{"compound": "Mg2Hf", "space_group": "Fd-3m", "method": "MACE-MPA-0 (machine-learned potential)", "minimum optical phonon frequency ω_min at the Γ point (imaginary modes negative) [cm-1]": 64.83}
{"compound": "CoMnV2As2", "space_group": "R3m", "method": "PET-OMat-S (machine-learned potential)", "minimum optical phonon frequency ω_min at the Γ point (imaginary modes negative) [cm-1]": 132.2}
{"compound": "CoCrBe2", "space_group": "Fm-3m", "method": "MACE-MPA-0 (machine-learned potential)", "minimum optical phonon frequency ω_min at the Γ point (imaginary modes negative) [cm-1]": 164.3}
{"compound": "CdCuS2", "space_group": "P-4m2", "method": "PET-OMat-S (machine-learned potential)", "minimum optical phonon frequency ω_min at the Γ point (imaginary modes negative) [cm-1]": 70.27}
{"compound": "ZrS2", "system": "2D sheet", "method": "SevenNet-l3i5 (machine-learned potential)", "minimum optical phonon frequency ω_min at the Γ point (imaginary modes negative) [cm-1]": 156.0}
{"compound": "ZnMgSiO4", "space_group": "Imma", "method": "rigid-ion Morse (force field)", "minimum optical phonon frequency ω_min at the Γ point (imaginary modes negative) [cm-1]": -143.2}
{"compound": "In4SbP3", "space_group": "P-43m", "method": "DFT (PBEsol)", "minimum optical phonon frequency ω_min at the Γ point (imaginary modes negative) [cm-1]": 52.04}
{"compound": "MnTe", "space_group": "P6_3/mmc", "method": "SevenNet-0 (machine-learned potential)", "remark": "doubtful: it relaxed to a cell whose proportions differ from the given one's by over 8%", "minimum optical phonon frequency ω_min at the Γ point (imaginary modes negative) [cm-1]": 80.40}
{"compound": "hexagonal Na3Sb", "space_group": "P6_3/mmc", "method": "MACE-MPA-0 (machine-learned potential)", "minimum optical phonon frequency ω_min at the Γ point (imaginary modes negative) [cm-1]": 45.30}
{"compound": "AlGa2BAs4", "space_group": "P3m1", "method": "PET-OMAD-S (machine-learned potential)", "minimum optical phonon frequency ω_min at the Γ point (imaginary modes negative) [cm-1]": 47.65}
{"compound": "NbZrHf2O8", "space_group": "Amm2", "method": "SevenNet-l3i5 (machine-learned potential)", "minimum optical phonon frequency ω_min at the Γ point (imaginary modes negative) [cm-1]": 62.79}
{"compound": "YOI", "space_group": "P4/nmm", "method": "PBE+D3(BJ)", "minimum optical phonon frequency ω_min at the Γ point (imaginary modes negative) [cm-1]": 55.23, "ε_∞ (isotropic average)": 4.938, "zero-frequency electronic refractive index (directional average)": 2.222, "Δn (n_e − n_o)": -0.190}
{"compound": "Cd2AsCl", "space_group": "R3m", "system": "under biaxial strain of +0.8% in the (0001) plane", "method": "DFT (PBEsol)", "minimum optical phonon frequency ω_min at the Γ point (imaginary modes negative) [cm-1]": 27.31}
{"compound": "Al4P2AsSb", "space_group": "Pmm2", "system": "8 GPa", "method": "GFN1-xTB (tight binding)", "minimum optical phonon frequency ω_min at the Γ point (imaginary modes negative) [cm-1]": -55.81}
{"compound": "Ni3Pt3FeMn", "space_group": "Pmm2", "method": "PET-OMat-S (machine-learned potential)", "minimum optical phonon frequency ω_min at the Γ point (imaginary modes negative) [cm-1]": 87.05}
{"compound": "h-BN", "space_group": "P63/mmc", "system": "+2.25% shear strain between [11-20] and [1-100]", "method": "rev-vdW-DF2", "minimum optical phonon frequency ω_min at the Γ point (imaginary modes negative) [cm-1]": 34.57}